Calculations on Ta3SiTe6 in Pnma with DFT (r2SCAN) yield a formation energy from the elements of -0.4 eV/atom.